Computed values

Task: estimate the r2SCAN molecular dynamics result for the recoil ejection of Si(OH) from the surface of α-quartz SiO2(10-10) with 7.6 vicinal silanols per nm² (26.13 eV of recoil energy imparted along the outward normal to the entire Si(OH) moiety, attached via 3 Si–O bonds with its Si lying 1.35 Å beneath the topmost atom, 1.31 nm² simulation cell, 0 K, single run).
Answer: SiO(OH) exit angle relative to the normal as it clears the surface 51 °, in-plane translational energy of SiO(OH) on leaving the surface 1.17 eV, kinetic energy of SiO(OH) in its center-of-mass frame as it clears the surface 1.25 eV, lattice kinetic energy as the departing SiO(OH) clears the slab 4.93 eV and maximum atomic displacement in the slab as the SiO(OH) clears the surface 1.97 Å

Task: estimate the r2SCAN+rVV10 result for Zr incorporated on the Cd sublattice in zinc blende cadmium(II) telluride.
Answer: Bader charge of the Zr atom in charge state +2 1.79 e, Bader charge of the Zr atom in charge state +1 1.59 e and Bader charge of the Zr atom in charge state 0 1.32 e

Q: What does r2SCAN on HSE06 geometries give for a defect pair of S incorporated on the O sublattice and Ta incorporated on the Hf sublattice in monoclinic hafnium(IV) oxide (space group P2<sub>1</sub>/c, No. 14) (charge -1, spin 1, on the O site with 3 Hf at a mean 2.08 Å, about C1 symmetry, nucleus: S with 1 Ta at 2.33 Å, 3 Hf at 2.37 to 3.07 Å and 1 O at 2.68 Å, part of the defect, 2.33 Å from the atom with the most spin)?
A: The quadrupole coupling constant (QCC) eQV_zz/h for sulfur-33 is -6.78 MHz and the N↑ − N↓ in the atom's Voronoi cell is 0.059 electrons.

Q: What does r2SCAN give for an In atom (bonded to 6 O; 3.02 Å from the defect) at an O vacancy (charge +2; the missing O was bonded to 2 In and 1 Ga; nearest metals Ga at 2.0 Å, In at 2.2 Å, In at 2.6 Å, In at 3.0 Å and Ga at 3.4 Å) in amorphous In-Ga-O with In:Ga = 2:1 (remark: such values missed their lab check, which had only other elements; a learned potential made the glass)?
A: The ¹¹⁵In NQCC (C_Q) is -117 MHz and the asymmetry parameter of the nuclear quadrupole interaction is 0.43.

Q: What does rev-vdW-DF2 give for the reaction H2* + Cl* → HCl* + H* on Si-terminated Mo3Si(110) precovered with 8.9 Cl per nm² (A = 1.35 nm²) (remark: this method missed its lab check on clean surfaces' barriers; the layer rearranges into a higher form than its reference, and a lower one may exist; the barrier may be too low, as DFT didn't follow the whole path; it binds differently on the clean surface)?
A: The transition-state energy relative to that on the clean surface, both referenced to the gas phase is 1.38 eV.

Task: estimate the PBEsol on HSE06 geometries result for a defect pair of Al incorporated on the Si sublattice and Cl incorporated on the C sublattice in 4H-carborundum (4H polytype, charge +1, spin 1/2, on the hexagonal site of C and the hexagonal site of Si, about Cs symmetry, nucleus: Si with 4 C at 1.89 to 1.91 Å and 1 Si at 2.64 Å, 2.64 Å from the atom with the most spin) (remark: rough, as it's sensitive to the k-mesh; the isotropic part lacks core polarization).
Answer: ²⁹Si Fermi contact term -1.03 MHz and anisotropic part b of the silicon-29 hyperfine interaction (where A∥ = a + 2b) -1.42 MHz

Task: estimate the HSE06 on r2SCAN geometries result for an O atom (bonded to 3 Ga and 1 Zn; 2.51 Å from the defect) at interstitial H (charge -1; as H on metal; nearest metals Ga at 1.6 Å, Zn at 2.2 Å, Zn at 2.8 Å, Ga at 2.9 Å and Ga at 3.0 Å) in amorphous Ga-Zn oxide (Ga:Zn = 5:1) (remark: such values missed their lab check; a learned potential made the glass; usually not the lowest form at this charge).
Answer: C_Q(¹⁷O) 2.15 MHz

Q: What does r2SCAN give for an extra In atom in amorphous NbN (relaxed from the largest voids, mean over sites) (remark: not checked against measurements; a learned potential made the glass; an estimate, as the glass settled further at some sites; the glass settled further at some sites)?
A: The E<sub>sol</sub> (ref. bulk In) is 1.70 eV.

Q: What does r2SCAN give for an O atom (bonded to 3 In and 1 Zn; 3.09 Å from the defect) at interstitial H (charge +1; as a hydroxyl; nearest metals In at 2.4 Å, In at 2.4 Å, Ga at 2.4 Å, Zn at 2.6 Å and Zn at 3.2 Å) in amorphous indium gallium zinc oxide with an atomic ratio of In:Ga:Zn = 3:1:2 (remark: not checked against measurements; a learned potential made the glass; without the cell's charged background, about 0.2 eV higher per unit of positive charge; with the core hole its sign may differ)?
A: The ΔE<sub>B</sub>(O 1s, initial state) with respect to the pristine-film O average is 0.17 eV and the initial-state contribution to the O 1s binding energy shift, referenced to the same atom with no defect present is 0.20 eV.

Task: estimate the ωB97X-D3(BJ) result for the gas-phase ligand exchange MoHCl3 + BH3 → MoH2Cl2 + BH2Cl.
Answer: r(Mo–Cl) of the reacting bond in the first reactant 2.22 Å, Mayer's bond order for the reacting molybdenum-chlorine bond in the first-listed reactant 1.10, Hirshfeld stockholder charge of the first reactant's molybdenum atom 0.57 e, second reactant's reacting B–H bond length 1.20 Å, MBO of the reacting B–H bond in reactant 2 0.98 and Hirshfeld charge at the B center of the second reactant 0.18 e

Q: What does r2SCAN give for an In atom (bonded to 6 O; 3.46 Å from the defect) at interstitial H (charge -1; as H on metal; nearest metals Ga at 1.6 Å, Ga at 1.9 Å, Zn at 3.1 Å, In at 3.1 Å and Ga at 3.4 Å) in amorphous indium gallium zinc oxide with an atomic ratio of In:Ga:Zn = 2:1:2 (remark: not checked against measurements; a learned potential made the glass; usually not the lowest form at this charge; includes a lasting rearrangement of the glass; without the cell's charged background, about 0.2 eV higher per unit of positive charge; with the core hole its sign may differ)?
A: The ΔE<sub>B</sub>(In 1s, initial state) with respect to the pristine-film In average is -0.17 eV and the initial-state contribution to the In 1s binding energy shift, referenced to the same atom with no defect present is 0.48 eV.

Q: What does r2SCAN+rVV10 on rescaled rev-vdW-DF2 geometries give for outward migration of fluorine at Nb(110) (1.6 F atoms/nm², from the most stable subsurface site within 2.15 Å of the surface to the most stable surface site) (remark: not checked against measurements)?
A: The effective barrier for the overall process, ZPE not included is 0.32 eV.

Task: estimate the r2SCAN result for an H at an O vacancy site in amorphous In Si oxide with In and Si in the atomic ratio 14:1 (total charge +1, H lying 2.46 Å from the closest O and forming bonds of 1.82, 2.02 and 2.32 Å to In) (remark: a learned potential made the glass; this method's wavenumbers just missed their lab check).
Answer: harmonic ν<sub>max</sub> of H 1559 cm⁻¹ and Q<sub>B</sub>(H) -0.45 e

Task: estimate the HSE06-D3//r2SCAN+rVV10 result for aniline adsorbed on fluorinated MgO(111), with 13.1 bridging F per nm² (coverage 1.09 per nm², intact) (remark: not checked against measurements).
Answer: adsorbate binding energy E<sub>b</sub> (more negative = stronger binding) -0.67 eV

Task: estimate the ωB97M-V/SMD//B3LYP-D4 with no outer waters result for aqueous [Au(SO4)(OH)(H2O)2] (square planar, singlet, ligand bound by 1 sulfuryl O; ligand, in any protonation state: sulfate).
Answer: WBI(Au–O), ligand sulfuryl group 0.50, Au-OH bond order (Wiberg) 0.59, lowest Au–OH2 Wiberg bond index 0.29 and largest Au–water Wiberg bond order 0.30

Q: What does HSE06 give for a defect pair of C incorporated on the O sublattice and H in an interstitial position in hafnium zirconate (space group Pc, No. 7) (on the O sublattice with 2 Hf and 2 Zr neighbours, average bond length 2.19 Å, total magnetization 1 μB for q = 0 and 0 μB for q = -1, in a metastable structure at q = 0) (remark: one charge is never the lowest (negative U); such values missed their lab check)?
A: The spectral width of the emission at T = 0 K (e⁻ capture, initial q = 0) is 0.52 eV.

Task: estimate the r2SCAN result for an O atom (bonded to 2 Ga and 1 Zn; 3.08 Å from the defect) at an O vacancy (charge 0; the missing O was bonded to 2 In and 2 Zn; nearest metals Zn at 1.4 Å, In at 1.8 Å, Zn at 2.3 Å, In at 3.1 Å and Zn at 3.2 Å) in amorphous In-Ga-Zn oxide (In:Ga:Zn = 1:3:2) (remark: not checked against measurements; a learned potential made the glass; with the core hole its sign may differ).
Answer: ΔE<sub>B</sub>(O 1s, initial state) with respect to the pristine-film O average -0.25 eV and initial-state contribution to the O 1s binding energy shift, referenced to the same atom with no defect present -0.18 eV

Q: What does LDA give for P21/c ZrO<sub>2</sub> with 12.5% of the cations replaced by Y, charge-balanced by O vacancies at 3.12% site concentration (-2% biaxial strain relative to the polar phase's (001) plane, lowest-energy orientation for this phase, one Zr<sub>28</sub>Y<sub>4</sub>O<sub>62</sub> SQS cell) (remark: not checked against measurements)?
A: The minimum pseudocubic lattice parameter is 4.955 Å, the intermediate pseudocubic lattice constant is 5.115 Å and the longest pseudocubic lattice parameter is 5.361 Å.

Task: estimate the HSE06 ΔSCF result for a Hf atom (bonded to 6 O at 2.08 to 2.19 Å; 2.2 Å from the defect's centre; 3.5 Å into the orthorhombic Hf0.5Zr0.5O2 from the interface) at an O vacancy (charge +1; spin moment 1 μB; 4.5 Å into the orthorhombic Hf0.5Zr0.5O2 from the interface) in a stack of orthorhombic Hf0.5Zr0.5O2(100) on amorphous SiO2 (remark: atoms' shifts narrowly missed their lab check; one small model of the interface; the alloy is an ordered stand-in; the mean of any spin-split line; the frozen core made Hf's shifts 21% too large in test molecules).
Answer: Hf 4f XPS shift relative to the mean line of pristine orthorhombic Hf<sub>0.5</sub>Zr<sub>0.5</sub>O<sub>2</sub> -0.01 eV

Task: estimate the r2SCAN+rVV10 result for the band of the umbrella of CH3 bonded to Ge (one mode per cell) at the reacting site before the step CH3* + H* → CH4(g) (at two bonded surface atoms (Ge-CH3 and Ge-H)) on otherwise H-covered Si(110) (1.3 nm² cell).
Answer: ω<sub>harm</sub> 1230 cm⁻¹ and harmonic frequency with H replaced by D 947 cm⁻¹

Q: What does DD-r2SCAN give for a defect pair of Ge incorporated on the Si sublattice and H in an interstitial position in β-trisilicon tetranitride (spin state with total moment 0 μB for defect charge +1 and 1 μB for defect charge 0) (remark: it has rearranged away from the named sites; one charge is never the lowest (negative U))?
A: The mass-weighted atomic displacement between the relaxed +1 and 0 charge states is 11.34 amu^½ Å and the maximum ionic displacement between the +1 and 0 charge states is 1.42 Å.

Task: estimate the rev-vdW-DF2 result for Al(N(CH3)2)(acac) adsorbed on Al/Ru-terminated RuAl(110) (acac: acetylacetonate).
Answer: q<sub>ads</sub> (Bader) 0.63 e, change in work function due to adsorption of one adsorbate per 1.77 nm² -0.83 eV and maximum harmonic vibrational wavenumber of the adsorbate 3117 cm⁻¹

Task: estimate the r2SCAN result for indium substituting for aluminum near the interface of amorphous Al<sub>2</sub>O<sub>3</sub> on amorphous In<sub>3</sub>GaZn<sub>2</sub>O<sub>8</sub> (2.3 Å into the amorphous Al2O3 from interface 1, at a site bonded to 4 O, Fermi level at the VBM of amorphous In3GaZn2O8, against tetragonal In and fcc Al) (remark: one site in one model; not checked against measurements).
Answer: formation energy for a defect charge of 0 4.38 eV

Q: What does HSE06 give for Os incorporated on the Al sublattice in wurtzite aluminium nitride (space group P6<sub>3</sub>mc, No. 186) (charge 0, spin 1/2, about Cs symmetry, nucleus: N with 3 Al at 1.86 to 1.88 Å and 1 Os at 2.00 Å, 2.0 Å from the atom with the most spin)?
A: The ¹⁴N principal hyperfine coupling constant (smallest in magnitude) is 0.51 MHz, the nitrogen-14 hyperfine interaction tensor eigenvalue with the middle absolute value is -0.73 MHz, the ¹⁴N hyperfine A-tensor eigenvalue with the largest absolute value is 9.10 MHz and the core spin-polarisation contribution to the ¹⁴N Fermi contact term is -1.27 MHz.